Calculated properties

According to HSE06, rhombohedral O6TiTl2W (space group R3m, #160) has a computed energy band gap of 2.44 eV. According to r²SCAN, NiThSe3 (space group Pnma) has a V/N of 22.5 Å3/atom. According to PBE force theorem, Monte Carlo, hexagonal Ba2CrO6Ru (space group P6_3mc, #186) (transition: Curie) has a TC from force-theorem Jij of 670 K. At the r²SCAN level, monoclinic CaCdO6Si2 (space group C2/c, #15) shows a shear modulus G of 46 GPa and a Young's modulus of 119 GPa. At the r²SCAN level, orthorhombic AuF3Pb (space group Pnma, #62) shows a ρ of 8.76 g cm⁻³, an E_compound − E_competing phases of 137 meV per atom and a crystal binding energy relative to isolated atoms of 3.51 eV atom⁻¹. According to r²SCAN, tetragonal Ag4MoO4 (space group P-4m2, #115) (spin-unpolarized) has a ρ of 6.33 g cm⁻³, a crystal binding energy relative to isolated atoms of 4.13 eV atom⁻¹ and a density of states at the Fermi level of 0.035 per eV per atom. At the r2SCAN+rVV10 level, monoclinic PtF4 (platinum tetrafluoride) (space group C2/c, #15) (spin-unpolarized) shows a shear modulus G of 15.6 GPa and a Young's modulus of 40 GPa. According to r²SCAN, tetragonal EuRhSi3 (space group I4mm, #107) has a shear modulus G of 59.5 GPa and a Young's modulus of 152 GPa. At the r²SCAN level, hexagonal Au3Th7 (space group P6_3mc, #186) shows a ρ of 12.41 g cm⁻³, an E_compound − E_competing phases of -2 meV per atom, a crystal binding energy relative to isolated atoms of 5.60 eV atom⁻¹ and a density of states at the Fermi level of 0.89 per eV per atom. At the r²SCAN level, cubic PuB6 (plutonium hexaboride) (space group Pm-3m, #221) shows a ρ of 7.37 g cm⁻³, an E_compound − E_competing phases of -57 meV per atom, a crystal binding energy relative to isolated atoms of 6.28 eV atom⁻¹ and a density of states at the Fermi level of 0.36 per eV per atom. In the lab, it shows a density of 7.31 g/cm³ (X-ray). At the r2SCAN+U, with Eu²⁺ and U = 5 eV level, EuB2S4 (space group I422) shows an energy position of the first unoccupied 4f state from r²SCAN+U of 10.3 eV and a highest filled 4f level in r2SCAN+U of -0.3 eV. According to r2SCAN+rVV10, triclinic AlBi2BrCl4Se2 (space group P-1, #2) has a net spin moment of 0.00 μB/atom. At the r²SCAN level, orthorhombic F3Li2Rb (space group Cmc2_1, #36) shows a computed energy band gap of 7.93 eV. According to r²SCAN, tetragonal Co3FeP2 (space group P4mm, #99) has an E_f of -0.37 eV atom⁻¹. According to r2SCAN+rVV10, tetragonal BiLuO8P2 (space group I-4m2, #119) has a ρ of 6.53 g cm⁻³, an E_compound − E_competing phases of 37 meV per atom and a crystal binding energy relative to isolated atoms of 5.78 eV atom⁻¹. At the PBE level, cubic ThTe (thorium monotelluride) (space group Fm-3m, #225) shows an E_f of -1.01 eV atom⁻¹. At the r2SCAN+rVV10 level, orthorhombic Cu2FeRbS3 (space group Pmm2, #25) shows a ρ of 4.48 g cm⁻³, an E_compound − E_competing phases of 43 meV per atom, a crystal binding energy relative to isolated atoms of 3.98 eV atom⁻¹ and a density of states at the Fermi level of 0.14 per eV per atom. At the r2SCAN+D4 level, monoclinic Cl3FGe (space group P2_1/c, #14) shows a computed Eg^dir of 4.82 eV. According to r2SCAN+rVV10, KGdCuI5 (space group C2/c) has a net spin moment of 0.88 μB/atom. At the r²SCAN level, tetragonal Cu2FeS4Ti (space group P-42m, #111) shows an E_f of -0.81 eV atom⁻¹. At the PBEsol level, Ti2V3Cu (space group R-3m) shows a V/N of 14.0 Å3/atom. According to HSEsol, monoclinic Cl3LuSc (space group C2/m, #12) has a computed energy band gap of 1.30 eV. At the r2SCAN+rVV10 level, orthorhombic CrP2 (chromium diphosphide) (space group Pnnm, #58) shows a ρ of 4.21 g cm⁻³ and a crystal binding energy relative to isolated atoms of 4.05 eV atom⁻¹. According to r2SCAN+U+rVV10, orthorhombic VOBr2 (vanadium oxydibromide) (space group Ama2, #40) has a V/N of 21.3 Å3/atom. At the PBE level, tetragonal CeHSi2Zr2 (space group P4/mmm, #123) shows an E_f of -0.70 eV atom⁻¹. At the r2SCAN+rVV10 level, NiCrO4 (space group Cmcm) shows a largest site-resolved magnetic moment of 1.56 μ_B, a net magnetization of 0.00 T and an energy advantage of parallel spin alignment over the best alternative arrangement of -16 meV per magnetic atom. At the r2SCAN+rVV10 level, rhombohedral Pr5S6Th3 (space group R-3m, #166) shows a ρ of 7.10 g cm⁻³, an E_compound − E_competing phases of 161 meV per atom and a density of states at the Fermi level of 0.93 per eV per atom. At the PBE level, monoclinic BCs2LiS3 (space group Pc, #7) shows an E_f of -1.06 eV atom⁻¹. At the r²SCAN level, tetragonal La2Sb4Zn (space group I-4m2, #119) shows a ρ of 6.80 g cm⁻³, an E_compound − E_competing phases of 8 meV per atom, a crystal binding energy relative to isolated atoms of 3.72 eV atom⁻¹ and a density of states at the Fermi level of 0.31 per eV per atom. At the G₀W₀@HSE06 level, orthorhombic F4KNaPd (space group Pmmm, #47) shows a smallest direct quasiparticle gap from G0W0 on top of HSE06 of 5.65 eV and a G0W0 offset of the lowest direct gap above the band gap (HSE06 starting point) of 0.18 eV. At the r²SCAN level, Li7Fe2N3 (space group P6/mmm) shows an E_f of -0.39 eV atom⁻¹. At the r²SCAN level, orthorhombic B8W3 (space group Fmmm, #69) shows a B0 of 312 GPa.